Ag2Ga2SeSTe2 [P1] was studied in mBJ, where its electron effective mass equals 0.17 mₑ.
Within r2SCAN, Mg2BN2I [#15] is found to have an electron effective mass of 0.31 mₑ.
Ga3Al4P6As [#160] was studied in r2SCAN, where its electron effective mass equals 0.35 mₑ.
Within r2SCAN, KInO2 [#194] is found to have an electron effective mass of 0.33 mₑ.
LiGaSi [#194] was studied in r2SCAN (remark: doubtful: the gap is so narrow that the bands may be inverted), where its electron effective mass equals 0.11 mₑ.
Within LAK, Cu2ZnSiSTe3 [#8] is found to have an electron effective mass of 0.27 mₑ.
AcZn2PN4 [#121] was studied in r²SCAN+rVV10, where its electron effective mass equals 0.27 mₑ.
InCdBiBr4Cl2 [#5] was studied in rev-vdW-DF2, where its electron effective mass equals 0.84 mₑ.
Within rev-vdW-DF2, Ca2Sn4SeS5 [#65] is found to have an electron effective mass of 0.29 mₑ.
Within rSCAN, YAlN2 [#156] is found to have an electron effective mass of 0.27 mₑ.
Within HSE06+D3(BJ), Hg2AsI2 [#2] (remark: doubtful) is found to have an electron effective mass of 0.36 mₑ.
In3Ga3Sb2As3P [#8] was studied in HSE06, where its electron effective mass equals 0.04 mₑ.